Calculated properties

Ru(10-11) with adsorbed CH2CHCCH2O
functional: optB88-vdW//rev-vdW-DF2
remark: the same calculation in rev-vdW-DF2 missed its lab check
ΔEf (vs. CH4(g), H2O(g), H2(g)): 2.36 eV

cyclo[CH2CH2CH2CH2CH2CH] adsorbed on Rh(211)
functional: RPBE//rev-vdW-DF2
remark: the same calculation in rev-vdW-DF2 missed its lab check
formation energy relative to CH4(g) and H2(g): 5.45 eV

Mo(110) with adsorbed SiI(CH3)2
functional: RPBE//rev-vdW-DF2
remark: the same calculation in rev-vdW-DF2 missed its lab check; some starts fell apart, so it may be short-lived
formation energy referenced to gas-phase CH4, SiH4, HI and H2: 0.98 eV

F on O's site in amorphous InGaZnO4, at an O site originally bonded to Ga at 1.85 Å, Ga at 1.86 Å, Zn at 2.11 Å, Fermi level at the conduction band minimum, against ½F2 and ½O2
functional: HISS
remark: a learned potential made the glass; not checked against measurements; one site in one model; includes a lasting rearrangement of the glass
E_f (q = -1): -1.42 eV

atomic N adsorbed on Ir(211)
functional: RPBE//rev-vdW-DF2
remark: the same calculation in rev-vdW-DF2 missed its lab check
formation energy relative to NH3(g) and H2(g): 0.47 eV